gaseous Te(SiMe3)2, name: bis(trimethylsilyl)tellurium by ωB97M-V//ωB97X-D3(BJ) => Te 5p weight in the hole orbital created by vertical ionization 90 %, C 2p weight in the hole orbital created by vertical ionization 5 %, r.m.s. radius of the orbital that loses an electron on vertical ionisation 1.8 Å
tungsten oxide WO3 (space group P21/c), B substitutional on W (B_W) by HSE06 (remark: this charge state isn't settled) => nearest-neighbour B–O distance, charge state -3 1.37 Å, off-center distance of the B dopant, charge state -3 1.11 Å
MoO2Cl2 adsorbed on aminated monoclinic HfO2(001), with 3.8 bridging NH2 and 3.8 bridging OH per nm², coverage 0.95 per nm², intact by ωB97M-V//r2SCAN+rVV10 (remark: not checked against measurements; the surface is metastable, as it has a lower form) => adsorption energy E_ads (negative = exothermic) -2.01 eV
SiHOC(CF3)(CHC(CF3)(O))* on Rh(111) by rev-vdW-DF2 => minimum bond length from adsorbed-species oxygen to surface rhodium 2.21 Å, minimum bond length from adsorbed-species carbon to surface rhodium 2.12 Å, minimum bond length from adsorbed-species silicon to surface rhodium 2.28 Å, largest O-C bond length inside the adsorbate 1.40 Å, r_max(C–C), adsorbate-internal bonds 1.54 Å, O–Si bond distance in the adsorbate 1.68 Å
anatase-type TiO2 with Ti-site co-doping by 2 Al and 2 Sb per 8 formula units, most stable ordering identified (C2/m), optimized at zero stress by r2SCAN+rVV10 (remark: not checked against measurements) => min(a, b, c) 3.751 Å, middle lattice parameter 3.788 Å, length of the longest unit-cell vector 9.584 Å, V/Z 34.04 Å^3, maximum deviation of the atoms from their ideal crystallographic positions 0.07 Å
isolated Be⁰–K⁰ atom pair, lowest state identified, spin-unrestricted SCF by scalar-relativistic r2SCAN => number of unpaired electrons (nα − nβ) at r = 1.3 Å 3, number of unpaired electrons (nα − nβ) at r = 1.4 Å 3, number of unpaired electrons (nα − nβ) at r = 1.5 Å 3, number of unpaired electrons (nα − nβ) at r = 1.6 Å 3, number of unpaired electrons (nα − nβ) at r = 1.8 Å 1, number of unpaired electrons (nα − nβ) at r = 2 Å 1
hydrolytic cleavage of the germanium–tellurium bond of the GeTe model compound GeH2(OH)-TeGeH3 by H3O⁺ in aqueous acid, extra explicit H2O: 3, etchant: 1 mol/L, pathway: direct, no adduct by PBE0-D3(BJ)/SMD//B3LYP-D4 (remark: this method missed its lab check; the change with temperature is unreliable; probably too high, as the hydronium must stay beside the bond) => log10 k (Eyring, per bond, k in s⁻¹, 80 °C, 1 M etchant) -3.6, log10 k (Eyring, per bond, k in s⁻¹, 160 °C, 1 M etchant) -2.2
gaseous Mo(CO), name: carbonylmolybdenum by B2GP-PLYP-D3(BJ)//ωB97X-D3(BJ) => IE_v 6.63 eV